First-principles data

According to r²SCAN, Si at the [1$\bar{2}$10](10$\bar{1}$1) STGB in hcp Ru (tilt axis [1$\bar{2}$10], boundary plane (10$\bar{1}$1)) (substituted for the most compressed Ru atom, one solute atom per 0.66 nm² of grain boundary) (remark: this method missed its lab check) has a segregation energy from substitutional solution in bulk ruthenium (negative when the solute is bound) of -0.84 eV.